{"compound": "the gas-phase dissociative electron attachment e⁻ + Te(NH2)(OtBu) → Te(OtBu) + NH2⁻", "method": "B2GP-PLYP-D3(BJ)//ωB97X-D3(BJ)", "remark": "not checked against measurements", "thermochemical threshold Eth(0 K) [eV]": 1.71}
{"compound": "the aqueous cleavage of the Ti-O bond of Ti(OH)3-OTi(OH)3 (a cluster model of TiO2) by H2O2 (keeping its O-O bond)", "system": "3 further explicit waters, etchant at 1 mol/L, a path on which the metal first binds the new group", "method": "r²SCAN-D4/SMD//B3LYP-D4", "remark": "this method missed its lab check; includes the metal's uptake of water; the metal may hold too few waters; forms with a further bridge, which can be much lower, were left out", "G_rel of the reactant complex (RC) at 25 °C, with the infinitely separated reactants set to zero [kJ mol⁻¹]": -5.7, "ΔG‡(TS1) vs. separated reactants (Ti–O formation, 25 °C) [kJ mol⁻¹]": -2.3, "free energy of intermediate 1 (bond not yet cleaved, new ligand other than water bound to the metal) at 25 °C with respect to the separated reactants [kJ mol⁻¹]": -10.1, "Gibbs energy ΔG of transition state 2 (transfer of hydrogen) relative to the infinitely separated reactants at 25 °C [kJ mol⁻¹]": -11.3, "G(INT2) − G(separated reactants) at 25 °C (bond intact, new non-aqua ligand on the metal) [kJ mol⁻¹]": -32.9, "ΔG(TS3, H transfer) vs. separated reactants at 25 °C [kJ mol⁻¹]": -39.4}
{"compound": "reaction Ir(acac)(CO)2* + O* → Ir(CO)2* + CH3C(O)2CHC(CH3)O* on Ir(111) precovered with 7.4 O per nm²", "system": "1.61 nm² cell, acac: acetylacetonate", "method": "r²SCAN+rVV10//rev-vdW-DF2", "remark": "the same calculation in rev-vdW-DF2 missed its lab check on clean surfaces' barriers; the barrier may be far too high, as the path may not begin at the reactant's lowest pose; the barrier may be too low, as DFT didn't follow the whole path; DFT didn't follow the whole path", "activation energy Ea (reference: reactants adsorbed separately) [eV]": 2.81}
{"compound": "Mo2C", "space_group": "Pbcn", "system": "titanium impurity atoms dissolved, chemical-potential range limited by precipitation of the pure elements or by vacancies forming spontaneously, without other compounds as competing phases", "method": "r²SCAN", "remark": "this method missed its lab check", "equilibrium activation energy Q for diffusion via Mo vacancies in the Mo-rich limit, measured from its lowest-energy site [eV]": 5.17, "C-rich equilibrium activation enthalpy of diffusion via V_Mo, with its most stable site as the zero of energy [eV]": 4.92}
{"compound": "Si", "system": "In–Ni defect pair (In_Si–Ni_i), N↑ − N↓ equivalent to 1 μB at q = 0 and 0 μB at q = -1, higher-lying local minimum at q = -1", "method": "DD-r²SCAN", "configuration coordinate displacement ΔQ for the 0/-1 transition [amu^½ Å]": 1.72, "maximum displacement of any atom between the q = 0 and q = -1 geometries [angstrom]": 0.19}
{"compound": "free-standing GeO2(110) thin film (rutile, P42/mnm, 6 cation layers)", "system": "1 Si_Ge in a bare 2×1 cell of 36 Å², dopants in the first cation layer", "method": "LDA on r²SCAN+rVV10 geometries", "remark": "not checked against measurements", "solution energy (taking up α-cristobalite and giving off rutile GeO2) [eV per Si]": 0.452, "vacuum-level step change ΔΔE_vac (doped minus undoped, dopant side minus opposite side) [eV]": 0.12}
{"compound": "interstitial O near the interface of Al2O3 on cation-terminated In0.5Ga0.5As(001)", "system": "9.0 Å into the In0.5Ga0.5As from interface 2, the lower cation-terminated (001) face of In0.5Ga0.5As against Al2O3, bonded to 1 As + 1 Ga at charge 0, bonded to 2 Ga + 2 In at charge -2", "method": "HSE", "remark": "one site in one model; one charge is only metastable; its depth differs with its charge; this method missed its lab check; includes rebonding", "configuration coordinate displacement ΔQ for the 0/-2 transition [amu^½ Å]": 17.2}
{"compound": "a-Ga-Zn-O (cation ratio Ga:Zn = 1:1)", "system": "O atom (bonded to 1 Ga and 3 Zn; 2.61 Å from the defect) at an O vacancy with one H 2.5 Å away (charge -1; as H on metal; the missing O was bonded to 1 Ga and 2 Zn; the metals nearest to the vacant site are Ga at 1.6 Å, Zn at 1.7 Å, Zn at 2.2 Å, Ga at 2.9 Å and Ga at 3.3 Å)", "method": "r²SCAN", "remark": "not checked against measurements; a learned potential made the glass; metals trap two of the electrons; without the cell's charged background, about 0.2 eV higher per unit of positive charge; with the core hole its sign may differ", "O 1s XPS binding energy shift (initial-state approximation) referenced to the mean of all O sites in the defect-free film [eV]": -0.10, "initial-state O 1s core-level binding energy shift relative to the same atom in the defect-free structure [eV]": -0.44}
{"compound": "amorphous Ga-Zn oxide (Ga:Zn = 2:1)", "system": "O atom (bonded to 2 Ga and 1 Zn at 1.81 to 2.05 Å), defect-free, quenched sample 6", "method": "LAK on r²SCAN geometries", "remark": "such values missed their lab check; a learned potential made the glass", "nuclear quadrupole coupling constant C_Q of ¹⁷O [MHz]": 4.04}
{"compound": "a-Ga-Zn-O (cation ratio Ga:Zn = 1:5)", "system": "O atom (bonded to 1 Ga and 3 Zn; 2.96 Å from the defect) at an O vacancy with one H 2.1 Å away (charge -1; as H on metal; the missing O was bonded to 1 Ga and 2 Zn; the metals nearest to the vacant site are Ga at 1.4 Å, Zn at 1.7 Å, Zn at 1.7 Å, Zn at 2.9 Å and Ga at 3.2 Å)", "method": "HSE06 on r²SCAN geometries", "remark": "such values missed their lab check; a learned potential made the glass; metals trap two of the electrons, and in HSE06 such forms are almost never as stable as charge +1", "nuclear quadrupole coupling constant C_Q of ¹⁷O [MHz]": 2.81}
{"compound": "Al(C2H5)2(hfac) adsorbed on Al/Cu-terminated η2-CuAl(001) (axes b < c < a)", "system": "hfac: hexafluoroacetylacetonate", "method": "RPBE//rev-vdW-DF2", "remark": "the same calculation in rev-vdW-DF2 missed its lab check", "adsorption energy, with more negative values meaning stronger binding [eV]": -0.69, "formation energy w.r.t. Al(s) + CH4(g) + H2O(g) + HF(g) + H2(g) [eV]": 12.29}
{"compound": "a shorted capacitor of polar (Pca21) ZrO2 (001) between Ti-ended TiN(111) electrodes", "system": "8 cation planes thick, rock-salt TiN strained to fit the film, abrupt single-domain model, polarization counted from cubic fluorite, with 1/2 O removed and 1/2 N added for each outermost cation at its top interface, at the bottom electrode", "method": "TASK on r²SCAN+rVV10 geometries", "remark": "the same calculation in r2SCAN+rVV10 missed its lab check; a band edge is near the Fermi level in r2SCAN+rVV10, so carriers may spill into the film; electrons in the film probably pin an interface's barrier; includes any change in the interface's bonding", "Φn(P away from electrode) − Φn(P toward electrode) [eV]": 0.82}
{"compound": "β-ZrF4(100) with one added ZrF4 unit", "system": "reaction Zr* + 4 F* + HI(g) → ZrF3I(g) + HF(g) at the added Zr atom (originally bonded to 6 F), 1.54 nm² surface cell", "method": "ωB97M-V//r²SCAN+rVV10", "remark": "r2SCAN+rVV10 missed its lab check on which materials etch", "overall reaction energy, normalized per atom removed [eV]": 2.40}
{"compound": "AlN", "system": "Co at the Al position (CoAl), charge +1, spin 5/2, about C3v symmetry, nucleus: Al with 4 N at 1.88 to 1.94 Å, 3.1 Å from the atom with the most spin, mean of 3 alike", "method": "HSE", "remark": "the isotropic part lacks core polarization", "²⁷Al isotropic hyperfine coupling constant [MHz]": 1.16, "b(²⁷Al) = (A∥ − A_iso)/2 [MHz]": 0.88}
{"compound": "a-In-Zn-O (cation ratio In:Zn = 5:1)", "system": "O atom (bonded to 3 In and 1 Zn; 1.63 Å from the defect) at an O vacancy holding two H (charge 0; as two H on metals; the missing O was bonded to 3 In; nearest metals In at 1.8 Å, In at 2.2 Å, In at 2.3 Å, In at 3.1 Å and In at 3.3 Å)", "method": "LAK on r²SCAN geometries", "remark": "such values missed their lab check; a learned potential made the glass; includes a lasting rearrangement of the glass", "nuclear quadrupole coupling constant C_Q of ¹⁷O [MHz]": -2.33}
{"compound": "V_O+S near the SiO2-on-Si(001) interface (model 2)", "system": "Si side of interface 1, d = 0.8 Å", "method": "r²SCAN", "remark": "one site in one model; shallow levels aren't counted", "thermodynamically stable charge state across the entire band gap of Si [e]": 0.00}
{"compound": "amorphous In-Zn oxide (In:Zn = 1:1)", "system": "O atom (bonded to 3 In; 3.52 Å from the defect) at interstitial H (charge -1; as a hydroxyl; nearest metals Zn at 2.5 Å, In at 2.6 Å, In at 2.8 Å, Zn at 2.8 Å and In at 3.5 Å)", "method": "r²SCAN", "remark": "not checked against measurements; a learned potential made the glass; it may ionize in a larger cell; metals trap two of the electrons, and in HSE06 such forms are almost never as stable as charge +1; includes a lasting rearrangement of the glass; without the cell's charged background, about 0.2 eV higher per unit of positive charge; with the core hole its sign may differ", "O 1s XPS binding energy shift (initial-state approximation) referenced to the mean of all O sites in the defect-free film [eV]": 0.09, "initial-state O 1s core-level binding energy shift relative to the same atom in the defect-free structure [eV]": 0.11}
{"compound": "a-In-Ga-O (cation ratio In:Ga = 1:5)", "system": "O atom (bonded to 3 Ga; 3.83 Å from the defect) at an O vacancy (charge +2; the missing O was bonded to 1 In and 2 Ga; nearest metals Ga at 1.9 Å, In at 2.2 Å, Ga at 2.3 Å, Ga at 3.2 Å and Ga at 3.3 Å)", "method": "r²SCAN", "remark": "such values missed their lab check; a learned potential made the glass", "nuclear quadrupole coupling constant C_Q of ¹⁷O [MHz]": 6.66, "electric field gradient asymmetry parameter": 0.23}
{"compound": "MoC", "space_group": "P-6m2", "system": "Ta migration by the interstitial mechanism", "method": "optB86b-vdW on r²SCAN geometries", "remark": "not checked against measurements", "E_int − E_min, with E_int for the true interstitial and E_min for the lowest-energy form, on a host site [eV]": 1.18}
{"compound": "Ru2Al3", "space_group": "I4/mmm", "system": "vacancy-assisted Be migration, substitutional on the Al site, paired with V_Al", "method": "r²SCAN", "QTAIM (Bader) net atomic charge of Be at the saddle point [e]": 1.49, "Be magnetic moment at the saddle point [μB]": 0, "V_rel (saddle point) [Å³]": -10.5, "shortest Be-Ru interatomic distance at the saddle point [angstrom]": 2.40, "shortest Be-Al interatomic distance at the saddle point [angstrom]": 2.49}
{"compound": "parallel-plate capacitor of wurtzite-type Al0.67Sc0.33N(0001) with both Pt(111) plates grounded", "system": "8 cation planes thick, ordered alloy with zigzag chains of the rarer cation, fcc Pt strained to fit the film, single domain, with 1/3 F added for each outermost cation at its top interface, polarized toward the top interface, at the interface that the polarization points toward", "method": "r²SCAN+rVV10", "remark": "not checked against measurements; the film reconstructed here", "number of contacts from film N to electrode Pt, normalized by interface area [per nm²]": 10.9, "minimum distance between N in the film and Pt in the electrode [angstrom]": 2.07, "mean interfacial bond length between film N and electrode Pt [angstrom]": 2.08, "number of contacts from film Al to electrode Pt, normalized by interface area [per nm²]": 10.9, "minimum distance between Al in the film and Pt in the electrode [angstrom]": 2.48, "mean interfacial bond length between film Al and electrode Pt [angstrom]": 2.50}
{"compound": "rhombohedral BaTiO3", "system": "La at the Ba position (LaBa)", "method": "DD-RSH-CAM", "remark": "not converged with the cell's size; less sure for a partly filled d or f shell; this method missed its lab check", "(+1/0) charge transition level above the VBM [eV]": 3.99, "(+1/0) charge transition level below the CBM [eV]": 1.20}
{"compound": "GaN in the NaCl (B1) structure containing 25% magnesium and 8.33% molybdenum on the metal sites", "system": "unstressed, disorder represented by a single Ga32Mg12Mo4N48 quasirandom cell", "method": "HSE06 on r²SCAN+rVV10 geometries", "remark": "the same calculation in r2SCAN+rVV10 missed its lab check", "energy difference from the wurtzite phase, E − E_wurtzite [meV per formula unit]": 465.2}
{"compound": "elementary step SiH2* + * → SiH* + H* on Pt(111)", "method": "RPBE//rev-vdW-DF2", "remark": "not checked against measurements", "surface reaction energy ΔE, each adsorbate in its own cell [eV]": -0.76}